First-principles data

r2SCAN run on Zn₂Li₂RbCsO₄ in C222, -1% uniaxial deformation along [001] finished: energy difference ΔE with respect to the unstrained lattice = 0.541 meV atom⁻¹, uniaxial stress (+ tensile, − compressive) = -1.186 GPa
PET-OMAD-S+D3(BJ) (machine-learned potential) run on stishovite (SiO2) in P42/mnm, -3% uniaxial strain along [100] finished: energy difference ΔE with respect to the unstrained lattice = 7.458 meV atom⁻¹, uniaxial stress (+ tensile, − compressive) = -10.45 GPa
vdW-DF-cx run on PtS₂Cl₂ in C2/m, +2.4% uniaxial deformation along [010] finished: energy difference ΔE with respect to the unstrained lattice = 3.643 meV atom⁻¹, uniaxial stress (+ tensile, − compressive) = 2.372 GPa
r²SCAN+D3(BJ)-ATM run on SrAgSCl in P4/nmm, -1.2% uniaxial strain along [001] finished: energy difference ΔE with respect to the unstrained lattice = 0.414 meV atom⁻¹, uniaxial stress (+ tensile, − compressive) = -0.484 GPa
r2SCAN run on Al₄InPAs₄ in R3m, +0.75% uniaxial deformation along [0001] finished: energy difference ΔE with respect to the unstrained lattice = 0.550 meV atom⁻¹, uniaxial stress (+ tensile, − compressive) = 1.004 GPa
r2SCAN run on SiGe in P-6m2, strained +2.4% in shear between [0001] and [11-20] finished: energy difference ΔE with respect to the unstrained lattice = 2.036 meV atom⁻¹, τ = 1.275 GPa
GFN1-xTB (tight binding) run on Si7C in Pmm2, +2.4% uniaxial strain along [010] finished: energy difference ΔE with respect to the unstrained lattice = 4.823 meV atom⁻¹, uniaxial stress (+ tensile, − compressive) = 3.353 GPa
SevenNet-0 (machine-learned potential) run on Ta5Pt in C2/m, +1.5% biaxial strain in the (100) plane finished: energy difference ΔE with respect to the unstrained lattice = 3.031 meV atom⁻¹, mean in-plane normal stress in the tension-positive convention = 1.832 GPa
vdW-DF2 run on wurtzite aluminum nitride, biaxial ε_∥ = -1.6%, (11-20) plane finished: energy difference ΔE with respect to the unstrained lattice = 7.053 meV atom⁻¹, mean in-plane normal stress in the tension-positive convention = -6.384 GPa
PET-OMat-S (machine-learned potential) run on zinc-blende InSb in F-43m, +2.4% uniaxial strain along [001], other dimensions held finished: energy difference ΔE with respect to the unstrained lattice = 3.065 meV atom⁻¹, uniaxial stress (+ tensile, − compressive) = 1.117 GPa
HSE12s run on SnIn₂AgAu₂ in P-4m2, biaxial ε_∥ = -2.25%, (001) plane (remark: doubtful) finished: energy difference ΔE with respect to the unstrained lattice = 5.507 meV atom⁻¹
PET-OMat-S (machine-learned potential) run on ZnHgTe₂ in P-4m2, biaxial ε_∥ = +3%, (001) plane finished: energy difference ΔE with respect to the unstrained lattice = 7.695 meV atom⁻¹, mean in-plane normal stress in the tension-positive convention = 1.220 GPa